DFT results

CaCu5-type LaCo₅ (P6/mmm) was studied in DFT-r2SCAN, where its net magnetization equals 1.04 T and its spin polarization at the Fermi level equals -60 %. Experimentally, it has a saturation magnetisation of 0.91 T (CaCu5 type, 298 K).
Within r2SCAN + spin-orbit coupling, p-type conduction in ordered Sr₀.₇₅Ca₀.₂₅HfO₃ (Pm) is found to have a maximum S²σ/τ at 900 K of 40 ×10¹⁰ W/(m K² s).